Simulation summary

* In2O3 in the amorphous state, O atom (bonded to 4 In; 2.97 Å from the defect) at an O vacancy (charge +2; the missing O was bonded to 4 In; nearest metals In at 2.2 Å, In at 2.6 Å, In at 2.7 Å, In at 2.8 Å and In at 3.6 Å): DFT (r2SCAN) (remark: such values missed their lab check; a learned potential made the glass; includes a lasting rearrangement of the glass) ¹⁷O C_Q -1.83 MHz, electric-field-gradient (EFG) asymmetry η 0.35